We ran PET-OMat-S (machine-learned potential) on Cu<sub>3</sub>In<sub>3</sub>SeS<sub>5</sub> [P31m] and found that its bulk modulus K is 59 GPa.
We ran PET-OMAD-S (machine-learned potential) on Hf<sub>2</sub>N<sub>2</sub>S [P6<sub>3</sub>/mmc] and found that its bulk modulus K is 175 GPa.
When Ga<sub>2</sub>Al<sub>2</sub>P<sub>3</sub>Sb [Cmm2] is calculated with LDA, the bulk modulus K is 78 GPa.
When In3Al4P7 [R3m] is calculated with PET-OMat-S (machine-learned potential), the bulk modulus K is 71 GPa.
When CoBiS [Pmn2<sub>1</sub>] is calculated with PET-OMat-S (machine-learned potential), the bulk modulus K is 103 GPa.
When CaYRh2 [P4/mmm] is calculated with PBEsol, the bulk modulus K is 92 GPa.
We ran PBEsol on Mg2HgP2 [P3m1] and found that its bulk modulus K is 66 GPa.
When GeSi<sub>3</sub>O<sub>8</sub> [P2/m] is calculated with PET-OMAD-S (machine-learned potential), the bulk modulus K is 268 GPa.
We ran PBEsol on TiV<sub>2</sub>SiC<sub>4</sub> [P3m1] and found that its bulk modulus K is 202 GPa.
When Cd<sub>4</sub>Mg<sub>2</sub>STe<sub>5</sub> [P3m1] is calculated with PET-OMat-S+D3(BJ) (machine-learned potential), the bulk modulus K is 40 GPa.
We ran PBEsol on Hg<sub>2</sub>Zn<sub>4</sub>Se<sub>3</sub>Te<sub>3</sub> [P3m1] and found that its bulk modulus K is 52 GPa.
When Al<sub>7</sub>P<sub>2</sub>As<sub>3</sub>Sb<sub>2</sub> [R3m] is calculated with PBEsol, the bulk modulus K is 68 GPa.
We ran PBEsol on Mn<sub>2</sub>SnSe<sub>4</sub> [P2/m] (remark: doubtful: it relaxed to a cell whose proportions differ from the given one's by over 8%) and found that its bulk modulus K is 49 GPa.
We ran PBEsol on SrNiSnN [P4/nmm] and found that its bulk modulus K is 91 GPa.
We ran PET-MAD-S 1.6 (machine-learned potential) on Sc<sub>2</sub>AgZn [P4/mmm] and found that its bulk modulus K is 77 GPa.
We ran LDA on RbMgBiBr<sub>6</sub> [P312] (remark: doubtful: it relaxed to a cell whose proportions differ from the given one's by over 8%) and found that its bulk modulus K is 16 GPa.